{"compound": "trigonal La2Fe3", "space_group": "No. 164", "method": "r2SCAN+rVV10", "bulk modulus K [GPa]": 33}
{"compound": "hexagonal LiAcOsH6", "space_group": "No. 187", "method": "r2SCAN shifted to the HSE06 gap", "ordinary index no at 589 nm (E ⊥ c)": 2.69, "refractive index n in the crystallographic c direction at λ = 589 nm": 2.59}
{"compound": "triclinic TlAgMnCl5", "space_group": "No. 2", "method": "r2SCAN+U+rVV10", "net magnetic moment μ [μB/atom]": 0.00}
{"compound": "orthorhombic HfCu2Au", "space_group": "No. 59", "method": "DFT-r2SCAN", "ε2 at 0.5 eV excluding the intraband (Drude) term": 26, "ε2 at 0.75 eV excluding the intraband (Drude) term": 30, "ε2 at 1 eV excluding the intraband (Drude) term": 27, "ε2 at 1.25 eV excluding the intraband (Drude) term": 21, "ε2 at 1.5 eV excluding the intraband (Drude) term": 18, "ε2 at 2 eV excluding the intraband (Drude) term": 16}